Q: What does spin-polarized r2SCAN+rVV10 on geometries relaxed without spin give for a shorted metal-ferroelectric-metal structure of Pca2_1 Hf0.5Zr0.5O2(001) with O-terminated IrO2(100) as top and bottom electrodes (8 cation planes thick, ordered alloy, rutile IrO2 strained to fit the film, abrupt single-domain model, polarization counted from cubic fluorite, with 1/2 N added for each outermost cation at its top interface, polarized away from the top interface) (remark: not checked against measurements; an electrode reconstructed; the reference film became distorted at an interface; includes any change in the interface's reconstruction)?
A: The energy relative to the stoichiometric interface (N2 reference at 0 K, uncorrected) is 2.02 eV per N added.

Q: What does RPBE on r2SCAN+rVV10 geometries give for a parallel-plate capacitor of wurtzite-type Al0.67Sc0.33N(0001) with both W(110) plates grounded (8 cation planes thick, ordered alloy with zigzag chains of the rarer cation, bcc W strained to fit the film, abrupt single-domain model, with 1/3 N added for each outermost cation at its top interface, polarized toward the top interface) (remark: not checked against measurements; includes any change in the interface's reconstruction)?
A: The energy relative to the stoichiometric interface (N2 reference at 0 K, uncorrected) is -1.57 eV per N added.